We ran LDA on AuScTe2 in P-3m1 and found that its heat of formation is -0.70 eV per atom.
We ran PET-MAD-S 1.6 (machine-learned potential) on Ti4Ge3C in P-43m (remark: doubtful: the cell is unstable against strain in DFT) and found that its stiffness matrix element C11 is 75.17 GPa, its stiffness matrix element C12 is 81.35 GPa and its stiffness matrix element C44 is -78.83 GPa.
We ran revTPSS on InGa4PSb4 in R3m and found that its near-Fermi-level density of states (DOS, window half-width ≈ 0.2 eV) is 0.063 states/eV per atom.
When ScB4As5 in R3m is calculated with GFN1-xTB (tight binding) (remark: doubtful: the gap is so narrow that the bands may be crossed or inverted), the calculated band-gap energy is 0.12 eV.
When MnFeCo6 in P4/mmm is calculated with r2SCAN, the net magnetic moment μ is 1.95 μ_B/atom.
When CsMnCl3 in R3m is calculated with PBEsol, the maximum local spin moment is 4.252 μ_B.
We ran HSE06@PBE on LaYO3 in P3m1 (+4.5% biaxial strain in the (10-10) plane) and found that its calculated E_g (direct) is 5.991 eV.
When PdNi2GeSi2 in P4mm (under 4 GPa) is calculated with PBEsol, the near-Fermi-level density of states (DOS, window half-width ≈ 0.4 eV) is 0.288 states/eV per atom.